Calculated properties

When a surface Ru atom (bonded to 9 Ru, and to F of the adsorbate; 1.2 Å below the adsorbate-free surface's top heavy atom) beside intact adsorbed SiMe3F on Ru(0001)-(2×2) with 0.25 ML of O in hcp sites (coverage = 0.99/nm2) is calculated with r2SCAN on r2SCAN+rVV10 geometries, the Q_Bader of Ru (ground state) is 0.13 e and the net Bader charge of the core-ionized ruthenium atom, core-hole charge included is -0.15 e.
We ran r2SCAN on r2SCAN+rVV10 geometries on a surface Ru atom (bonded to H, 6 Al and 4 Ru; level with the adsorbate-free surface's top heavy atom; one of 2 alike) beside reacted PH3 (split into HP (on Ru) and 2 × H (on Ru)) on bare RuAl(110) (coverage 1.00 per nm²) (remark: other products may be lower) and found that its Q_Bader of Ru (ground state) is -1.64 e and its net Bader charge of the core-ionized ruthenium atom, core-hole charge included is -1.50 e.